{"compound": "Ni3AgCuGa3", "space_group": "Pmm2, orthorhombic", "system": "at 4 GPa", "method": "r2SCAN", "maximum first-shell bond length around copper [angstrom]": 2.708, "volume change [%]": -2.634}